Computed values

formula, space group, system, functional, result
SnIn2Sb, R3m, -, r2SCAN+SOC, electronic DOS in a window of about ±0.2 eV centered on the Fermi energy 0.443 states/eV per atom; average Fermi velocity 7.988 10⁵ m/s
Sn2CuNiCo, P3m1, "ε_biax = +2% in the (11-20) plane, all other strains zero", r²SCAN, electronic DOS in a window of about ±0.2 eV centered on the Fermi energy 0.582 states/eV per atom; strain energy 11.51 meV atom⁻¹; ⟨σ∥⟩ (tension positive) 5.577 GPa
Ba2IrO3, Immm, -, GGA-PBEsol, electronic DOS in a window of about ±0.2 eV centered on the Fermi energy 0.256 states/eV per atom; Voigt–Reuss–Hill shear modulus 52.71 GPa; isotropic Young's modulus in the Voigt–Reuss–Hill (VRH) scheme 136.7 GPa; Poisson's ratio νH in the Hill approximation 0.297; vL (polycrystal) 4.656 km s⁻¹; polycrystalline transverse sound velocity 2.503 km s⁻¹
Ga3PSb2, P3m1, +1.5% shear strain between [0001] and [11-20], HSE06, electronic DOS in a window of about ±0.2 eV centered on the Fermi energy 0.018 states/eV per atom; strain energy 0.639 meV atom⁻¹; shear stress σs 0.525 GPa